We ran DFT (r2SCAN) on an O atom (bonded to 1 Ga and 2 Zn; 3.32 Å from the defect) at interstitial H (charge +1; as a hydroxyl; nearest metals Zn at 2.4 Å, Ga at 2.5 Å, In at 2.7 Å, In at 2.7 Å and In at 3.0 Å) in amorphous In-Ga-Zn-O (In:Ga:Zn = 5:1:6) (remark: not checked against measurements; a learned potential made the glass; includes a lasting rearrangement of the glass; without the cell's charged background, about 0.2 eV higher per unit of positive charge; with the core hole its sign may differ) and found that its initial-state O 1s binding-energy shift (relative to its element's mean in the defect-free film) is -0.13 eV and its initial-state O 1s binding-energy shift (relative to the same atom without the defect) is 0.06 eV.